Computed values

r2SCAN+U+rVV10 run on MgMn2Br6 in C2/m finished: hole density of states mass = 4.5 m_e, effective density of valence states at 300 K = 2.4e+20 per cm³, distance to the next valence band of its spin = 0.03 eV
r2SCAN+rVV10 run on AgAuCl4 in C2/c finished: hole density of states mass = 1.9 m_e, effective density of valence states at 300 K = 6.4e+19 per cm³, distance to the next valence band = 0.12 eV